Simulation summary

Crystal  Symmetry  Theory  Result  observed
triclinic VRhOF4  P-1, #2  r2SCAN+U  ρ 4.98 g cm⁻³; formation energy ΔE_cp relative to the most competing phases 31 meV/atom  -
orthorhombic GeSeS  Pmmn, #59  r2SCAN+rVV10  ρ 4.26 g cm⁻³; formation energy ΔE_cp relative to the most competing phases 41 meV/atom; cohesive energy per atom 3.59 eV/atom  GeSeS (α): density 4 g/cm³
La3YO6  R-3  r²SCAN  ρ 5.71 g cm⁻³; formation energy ΔE_cp relative to the most competing phases 3 meV/atom; cohesive energy per atom 7.02 eV/atom  -
triclinic ScSi2O6  P-1, #2  r²SCAN  ρ 3.19 g cm⁻³; formation energy ΔE_cp relative to the most competing phases 131 meV/atom; cohesive energy per atom 6.36 eV/atom  -